Computed values

- tetragonal Cd2STe in P-4m2, +3.6% strain along [100], no Poisson relaxation: PBEsol theoretical Eg (direct) 0.303 eV
- Cu2ScAlSe4 in I-42m, +1.5% biaxial strain in the (001) plane: PBEsol theoretical Eg (direct) 1.237 eV